Computed values

## polar orthorhombic (Pca21) HfO2 with La on 6.25% of the cation sites and compensating vacancies on 1.56% of the O sites, one Hf30La2O63 quasi-random supercell as a single-domain (001) film, equibiaxial strain of +1%, Voigt axes set with 1 on the long axis and 3 on the polarization vector counted from the fluorite structure
DFT-r2SCAN results
remark: not checked against measurements
effective piezoelectric coefficient d33,f of a clamped film along the film normal: -4.82 pm/V

## the aqueous cleavage of the Si-O bond of Si(OH)2F-OSi(OH)3 (a cluster model of SiO2) by water (helped by NH4⁺), 3 further explicit waters, etchant at 1 mol/L, associative path
PBE0-D3(BJ)/SMD//B3LYP-D4 results
remark: this method missed its lab check
activation free energy at 25 °C (largest rise from the reactants or any earlier minimum): 55.5 kJ mol⁻¹
per-bond log10 TST rate (rate in s⁻¹) for 1 M etchant at T = 25 °C: 3.1